Calculated properties

r2SCAN+rVV10//rev-vdW-DF2 predicts that the reaction Al(C2H5)2(Cp)* → Al(C2H5)2* + (Cp)* on Al-terminated Al3Ti(110) (remark: the same calculation in rev-vdW-DF2 missed its lab check; the barrier may be far too high, as the path may not begin at the reactant's lowest pose; DFT didn't follow the whole path) has an energy barrier for the surface reaction from the adsorbed initial state of 0.67 eV and a TS energy vs. gas-phase reactant of -0.45 eV.